DFT results

Calculations on SiH2Cl adsorbed on Si-terminated NiSi2(111) precovered with 1.7 PF3 per nm² (1.15 nm² cell) with rev-vdW-DF2 (remark: an adsorbed state may be short-lived) yield a shortest silicon-silicon bond from adsorbate to surface of 2.33 Å, an adsorbate Si–H bond length of 1.50 Å and an adsorbate Si–Cl bond length of 2.09 Å.
Calculations on SiH3SiHSiH3 on Ni/Si-terminated NiSi(111) with 2.6 preadsorbed PF3 per nm² (1.16 nm² cell) with rev-vdW-DF2 yield a shortest silicon-silicon bond from adsorbate to surface of 2.33 Å, a shortest Si-Ni distance (adsorbate Si, surface Ni) of 2.60 Å, a shortest H-Ni distance (adsorbate H, surface Ni) of 1.69 Å, a length of the longest Si-H bond within the adsorbed species of 1.60 Å and a maximum Si–Si bond distance in the adsorbate of 2.36 Å.